Simulation summary

We ran PBEsol on a freestanding sheet of HfSSe (uniaxially strained by +3.2% along a shortest lattice vector, transverse dimensions unchanged) (remark: doubtful) and found that its electron band mass is 0.37 m_0.

In the lab, ZnTe (F-43m) shows a band gap of 2.25 eV (cubic, 300 K). When ZnTe (F4̄3m, #216) is calculated with r2SCAN, the calculated lowest direct bandgap is 1.789 eV.

When TiVO₄ (Pc, #7) (+1.5% equibiaxial strain in (010)) is calculated with PBEsol, the unit-cell parameter a is 5.495 Å, the length of lattice vector b is 4.484 Å, the c is 5.480 Å, the D_calc is 4.423 g cm⁻³, the average nearest-neighbor distance ⟨d_NN⟩ is 1.847 Å and the shortest Ti–neighbor distance in the first coordination shell is 1.841 Å.

When ordered CoGe₀.₄Si₀.₆ (P4/mmm, #123) (under an applied pressure of 8 GPa) is calculated with PBEsol, the (V − V_0)/V_0 is -3.534 %.

We ran PBEsol on B2 RhAl (Pm-3m) (remark: without LO-TO splitting) and found that its highest optical phonon frequency at Γ is 285 cm^-1.

We ran PBEsol on HgZn3S2Se2 (Cm) (+1.5% uniaxial strain along [100]) and found that its cell volume per atom is 22.3 Å³ per atom.

We ran r2SCAN on TaPt₃ (Pmmn, #59) and found that its density of states N(E) averaged over approximately E_F ± 0.2 eV is 0.510 states/eV per atom.

When Zn₄InScO₇ (P6₃/mmc, #194) is calculated with LDA (remark: doubtful: it includes the strain energy of another functional's geometry), the formation enthalpy is -2.11 eV atom⁻¹.

We ran PBEsol on HgCd2Zn2S5 (R3m) (+3% biaxial strain in the (0001) plane) and found that its calculated lowest direct bandgap is 0.559 eV.

When YGaAl₂N₄ (P3m1, #156) is calculated with WC, the electron band mass is 0.23 m_0.

When Cd3Al2O6 (R3m) is calculated with PBE (remark: doubtful: it includes the strain energy of another functional's geometry), the formation enthalpy is -1.71 eV atom⁻¹.

When monoclinic InNbO₄ (+5.4% shear, axes [001] and [010]) is calculated with PBE (remark: doubtful), the electron band mass is 1.13 m_0.

We ran PBE on CdCoO₂ (P4̄m2, #115) and found that its highest spin magnetic moment among all atomic sites is 2.219 μB.

We ran r2SCAN on Ge2BiSc3Te8 (Pm) and found that its mean bond length between the Sc site and its 6 nearest neighbours is 3.031 Å.

We ran LDA on Sr2ZrTiO6 (Fm-3m) and found that its cell volume per atom is 12.6 Å³ per atom.

When ordered InTe₀.₂₅Se₀.₅S₀.₂₅ (P3m1, #156) (P3m1-ordered, unlike-pair fraction 0%) is calculated with PBE+D3(BJ), the cell volume per atom is 30.0 Å³ per atom.